Computed values

crystal, symmetry, case, functional, result
Mg3ZnO4, Pm-3m, "temperature: 300, grain: 20", r2SCAN meta-GGA, "max. principal κL (300 K, BTE, r2SCAN) 23.26 W/m·K; κL (avg., isotopically pure, 300 K, r2SCAN-BTE) 24.14 W/m·K; four-phonon scattering rate of heat-carrying phonons normalized to their total rate at 300 K (Boltzmann equation, r2SCAN functional) 7.9 %; phonon mean-free-path at a normalised accumulated thermal conductivity of 0.5 at 300 K (Peierls–Boltzmann equation, r²SCAN) 150.4 nm; aa component of the lattice thermal conductivity tensor at 300 K (BTE with r2SCAN force constants) 23.26 W/m·K; BTE-calculated b-direction phonon thermal conductivity κph at 300 K in r2SCAN 23.26 W/m·K"
Zr2MnNi3Sb3, Imm2, -, r2SCAN meta-GGA, G 66 GPa; Young modulus 167 GPa
Au2Be, I4/mmm, (105) surface, r2SCAN meta-GGA, work function Φ 5.05 eV
Cs2SnBr2F4, I4/mmm, -, r2SCAN meta-GGA, ΔEf -2.45 eV per atom